Calculated properties

Formula & Case & Theory & Remark & Net Cu growth per cycle (300 °C) [atoms/nm²] \\
\hline
thermal ALD of Cu on Cu(111) from [Cu(Me-amd)]2, then O3 & doses: 10 Pa for 2 s then 100 Pa for 10 s, with 5 s purges, Me-amd: N,N'-dimethylacetamidinate & a mean-field microkinetic model on RPBE//rev-vdW-DF2 (worse than guessing on published processes) & this model missed its lab check; the growth of metal is probably false, as such processes give oxides; the precursor already loosens a ligand as it lands; the model has no sink for the precursor's carbon, so any that stays limits growth; saturation is unsure, as dense layers rebuild the surface; no growth of Cu, with solid Cu2O favoured; that may be false, as this functional puts deposition too far uphill & 0.00 \\